First-principles data

hydroxylated α-Al2O3(0001), with 15.3 bridging OH per nm², C atom (in C2H6AlO; bonded to 3 H and O) of the adsorbed product of the step O-AlMe2* + H2O2 → O-AlMe(OMe)* + H2O (earlier: AlMe3 monomer binds at O-H and loses Me as CH4), coverage 0.73 per nm²
functional: r2SCAN+rVV10
remark: the product may have lower forms
shortest C–H bond: 1.09 angstrom
largest bonded C–H distance: 1.10 angstrom
bond length d(C-O): 1.41 angstrom
Δz above the uppermost heavy atom of the adsorbate-free surface: 3.2 angstrom